YMnBr (yttrium manganese bromide) in P3̄m1, #164
functional: r2SCAN+rVV10
ΔEf: -1.00 eV/atom

MoSiSe₃ in P1̄, #2
functional: r2SCAN+rVV10
ΔEf: -0.48 eV/atom

RbCo(SeO₄)₂ in P3̄, #147
functional: r2SCAN+U
ΔEf: -1.10 eV/atom

LiHgBr₃ (lithium mercury bromide) in Pnma, #62
functional: r2SCAN+rVV10
ΔEf: -0.96 eV/atom